Within PBEsol + non-self-consistent spin-orbit coupling on rescaled r2SCAN geometries, a self-supporting film (orientation (111), thickness 0.89 nm) of iridium (#225) (4-layer slab at 300 K, current in the [1-21] direction) (remark: not checked against measurements) is found to have a width-normalized ballistic conductance at ΔEF = -0.2 eV of 18.9 G₀/nm, a width-normalized ballistic conductance at ΔEF = -0.1 eV of 18.0 G₀/nm, a width-normalized ballistic conductance at ΔEF = +0.1 eV of 17.1 G₀/nm and a width-normalized ballistic conductance at ΔEF = +0.2 eV of 17.6 G₀/nm.
A free-standing 1.84 nm thick (111) film of CoSi2 (Fm-3m) (18 atomic layers, both faces Si-terminated and cut 0.77 Å above the next Co layer, with 8.2 N atoms/nm² adsorbed in an ordered layer on the top face, 300 K, current along [1-21]) was studied in PBEsol on rescaled r2SCAN geometries (remark: not checked against measurements), where its width-normalized ballistic conductance at ΔEF = -0.2 eV equals 16.4 G₀/nm, its width-normalized ballistic conductance at ΔEF = -0.1 eV equals 15.4 G₀/nm, its width-normalized ballistic conductance at ΔEF = +0.1 eV equals 14.7 G₀/nm and its width-normalized ballistic conductance at ΔEF = +0.2 eV equals 13.6 G₀/nm.
A self-supporting film (orientation (0001), thickness 1.11 nm) of molybdenum phosphide (#187) (thickness 7 atomic layers, two Mo-terminated surfaces, plus an ordered top-side F adlayer, areal density 5.5 at./nm², T = 300 K, I ∥ [1-100]) was studied in PBEsol on rescaled r2SCAN geometries (remark: not checked against measurements; functionals differ widely on its moments), where its ballistic conductance per unit width equals 9.28 G₀/nm, its Sharvin conductance per unit cross section GSh/A equals 0.651 ×10¹⁵ S/m², its ballistic conductance per unit area relative to bulk equals 1.05, its bulk-normalized conductivity (CRTA, same τ as bulk) equals 0.470 and its ballistic conductance relative to the clean film along the same crystal direction equals 0.934.
A self-supporting film (orientation (110), thickness 0.72 nm) of scandium trialuminide (#221) (thickness 5 atomic layers, two Al-terminated surfaces, plus an ordered top-side N adlayer, areal density 4.2 at./nm², T = 300 K, I ∥ [001]) was studied in PBEsol on rescaled r2SCAN geometries (remark: not checked against measurements), where its ballistic conductance per unit width equals 4.58 G₀/nm, its Sharvin conductance per unit cross section GSh/A equals 0.493 ×10¹⁵ S/m², its ballistic conductance per unit area relative to bulk equals 0.843, its bulk-normalized conductivity (CRTA, same τ as bulk) equals 0.439 and its ballistic conductance relative to the clean film along the same crystal direction equals 0.604.